Computed values

Within r2SCAN, PSTi (No. 71) is found to have a plasma frequency of 1.43 eV, an rms electron group velocity at E$_F$ of 3.21 ×10⁵ m/s, a product of electrical resistivity ρ and carrier mean free path λ of 87.0 ×10⁻¹⁶ Ω m², a ħω_p,min of 0.63 eV, a highest plasma frequency ω$_p$ in any direction of 2.18 eV and a resistivity scaling figure of merit ρλ for the best axis of 40.9 ×10⁻¹⁶ Ω m².
Within r2SCAN, AlPdY$_2$ (No. 225) is found to have a plasma frequency of 4.84 eV, an rms electron group velocity at E$_F$ of 5.55 ×10⁵ m/s and a product of electrical resistivity ρ and carrier mean free path λ of 12.2 ×10⁻¹⁶ Ω m².
Within r2SCAN, La2Pt4InSb3 (P-4m2) is found to have a mean ε2 over 800–2500 nm (interband only, no Drude term) of 23.
Within r2SCAN, AsO$_8$RbV$_2$ (No. 147) is found to have a CBM effective mass of 3.40 m0.
Within r2SCAN, SrPb2CdF8 (Pmmm) is found to have a distance to the convex hull of 13 meV/atom, an E$_{coh}$ per atom of 4.24 eV atom⁻¹, a density of 6.68 g cm⁻³ and a formation energy with SOC of -2.886 eV atom⁻¹.
Within r2SCAN, AuHfRh$_2$ (No. 123) is found to have an absolute value of the spin moment μ$_S$ at the Rh site (SOC included) of 0.21 μ_B and a net spin moment with SOC of 0.39 μB per formula unit.
Within HSE06, AuO$_6$PdTe (No. 15) is found to have a computed band gap E$_g$ of 1.33 eV.
Within HSE06, MgPPt (No. 26) is found to have a computed band gap E$_g$ of 0.00 eV.
C4H14N2O10Te2V2 (P-1) was studied in r2SCAN+U+rVV10, where its rate of change of the band gap with pressure equals -123 meV/GPa, its computed band gap volume deformation potential equals 2.96 eV, its computed direct band gap deformation potential ∂E$_g$,dir/∂ln V equals 2.79 eV and its K equals 24.1 GPa.
GdLiPtSn (No. 216) was studied in r2SCAN, where its DOS effective mass m$_d$* of the conduction band equals 4.7 m0, its effective density of states at the conduction band edge at 300 K equals 2.5e+20 cm^-3, its energy distance to the next-lowest conduction band with the same spin orientation equals 0.54 eV, its m$_h$* equals 0.28 m0, its hole density-of-states effective mass equals 1.4 m0 and its valence band effective density of states N$_v$ at 300 K equals 4.2e+19 cm^-3.
Within r2SCAN+rVV10, Rb3Pm2TmSe6 (C2/m) is found to have an E$_{form}$ of -2.02 eV atom⁻¹.
Within r2SCAN+rVV10, AsF5 (P63/mmc) is found to have a bulk elastic modulus of 16 GPa.
FeGeMo (No. 216) was studied in r2SCAN, where its number of 4d electrons per molybdenum atom in filled states equals 5.2, its occupied Mo 4d band center relative to the valence band maximum equals -2.52 eV, its number of 3d electrons per iron atom in filled states equals 7.0, its occupied Fe 3d band center relative to the valence band maximum equals -1.72 eV, its number of 4s electrons per germanium atom in filled states equals 1.3 and its occupied Ge 4s band center relative to the valence band maximum equals -9.29 eV.
Au$_5$CuMn (No. 123) was studied in r2SCAN, where its absolute value of eQV_zz/h at the copper nucleus equals 4.66 MHz and its frequency of the uppermost Cu NQR line equals 2.33 MHz.
Within r2SCAN shifted to the HSE06 gap, Na$_3$SiO$_3$(OH)·H$_2$O (No. 14) is found to have a refractive index at 32° from [001] at a wavelength of 589 nm of 1.51, a refractive index for 589 nm light polarised parallel to the b-axis of 1.52 and a refractive index at 589 nm for light polarized at 17° to a of 1.53.
Br$_6$In$_2$RbSc (No. 148) was studied in r2SCAN+rVV10, where its V$_{zz}$(Rb) equals 3.95 ×10²¹ V/m², its Rb quadrupolar asymmetry parameter η$_Q$ equals 0.00, its absolute value of eQV_zz/h at the rubidium nucleus equals 12.7 MHz, its frequency of the uppermost Rb NQR line equals 6.37 MHz, its V$_{zz}$(Sc) equals -0.116 ×10²¹ V/m² and its Sc quadrupolar asymmetry parameter η$_Q$ equals 0.00.